{"compound": "amorphous In-Ga-O with In:Ga = 1:2", "system": "O atom (bonded to 3 Ga at 1.92 to 2.09 Å), defect-free, melt-quenched sample 5", "method": "r2SCAN", "remark": "such values missed their lab check; a learned potential made the glass", "¹⁷O C_Q [MHz]": -3.37, "asymmetry ηQ of the quadrupole coupling tensor": 0.59}